Simulation summary

Compound & Space group & Functional & Remark & ⟨ε∞⟩ & Long-wavelength refractive index n∞ averaged over polarisation directions \\
\hline
Mg2HgZnTeS3 & Cm & DFT-PBEsol & doubtful & 6.485 & 2.547 \\